Simulation summary

formula  case  theory  remark  reaction energy without zero-point or thermal corrections [eV]  Gibbs free energy of reaction at 200 °C and 1 bar partial pressure of each gas [eV]  Gibbs free energy of reaction at 300 °C and 1 bar partial pressure of each gas [eV]  Gibbs free energy of reaction at 400 °C and 1 bar partial pressure of each gas [eV]
reaction Ru(cymene)(chd)(g) + 16 O2(g) → Ru(s) + 16 CO2(g) + 11 H2(g)  chd: 1,3-cyclohexadiene, cymene: p-cymene  optB88-vdW//rev-vdW-DF2  this method missed its lab check, putting depositions too far uphill  -62.20  -69.33  -70.48  -71.67
the reaction MoCl4(g) + 4/3 (CH3)3CNH2(g) → Mo(s) + 4/3 CH3C(CH2)CH3(g) + 2/3 N2(g) + 4 HCl(g)  -  RPBE//rev-vdW-DF2  this method missed its lab check, putting depositions too far uphill  2.23  -0.64  -1.14  -1.63
the reaction Rh(acac)3(g) + 3/2 SiH4(g) → Rh(s) + 3/2 SiH3OC(CH3)(CHC(CH3)(O))(g) + 3/2 Hacac(g)  Hacac: acetylacetone (enol), acac: acetylacetonate  RPBE//rev-vdW-DF2  this method missed its lab check, putting depositions too far uphill  -1.17  -1.84  -1.99  -2.14
reaction Ir(CH2CHCHCH2)Cp(g) + 47/2 N2O(g) → Ir(s) + 9 CO2(g) + 47/2 N2(g) + 11/2 H2O(g)  -  r2SCAN+rVV10//rev-vdW-DF2  this method missed its lab check, putting depositions too far uphill  -59.82  -70.48  -72.50  -74.55
reaction Rh(acac)3(g) + AlCl3(g) + 12 H2(g) → RhAl(s) + 15/2 C2H4(g) + 3 HCl(g) + 6 H2O(g)  acac: acetylacetonate  rev-vdW-DF2  this method missed its lab check, putting depositions too far uphill  1.81  -0.32  -1.02  -1.67
reaction 3/2 [RhCl(CO)2]2(g) + 11/6 Si3H8(g) → Rh3Si4(s) + 3/2 SiCl2(g) + 6 CO(g) + 22/3 H2(g)  -  rev-vdW-DF2  this method missed its lab check, putting depositions too far uphill  -1.45  -8.72  -10.08  -11.44